DFT results

A C atom (in C6H16NSi; bonded to 2 H, N and C; one of 2 alike) of the adsorbed product of the step O-H* + SiMe3(NEt2) → O-SiMe2(NEt2)* + CH4 on OH-terminated amorphous SiO$_{2}$ (4.1 OH nm⁻²) (adsorbed at an areal density of 0.69/nm²) was studied in r2SCAN on r2SCAN+rVV10 geometries (remark: one small patch, and a learned potential made the glass; the surface is metastable, as it has a lower form; the product may have lower forms), where its ground-state q$_{Bader}$(C) equals 0.39 e, its QTAIM charge of C in the presence of the core hole, including the hole's charge equals -0.73 e, its Bader electrons gained by the adsorbate upon core-hole creation (overestimates the charge transfer) equals 0.07 and its difference between the highest and lowest initial-state C 1s shifts of like atoms equals 0.13 eV. Within r2SCAN on r2SCAN+rVV10 geometries, a C atom (in C2H6N; bonded to 3 H and N; C-N 1.46 Å) of the adsorbed product of the step Hf(NMe2)4 → Hf(NMe2)3* + NMe2* on 0.25 ML O(hcp)/Ru(0001)-(2×2) (adsorbed at an areal density of 0.99/nm²) (remark: the product may have lower forms) is found to have a ground-state q$_{Bader}$(C) of 0.34 e, a QTAIM charge of C in the presence of the core hole, including the hole's charge of -0.77 e and a Bader electrons gained by the adsorbate upon core-hole creation (overestimates the charge transfer) of 0.61.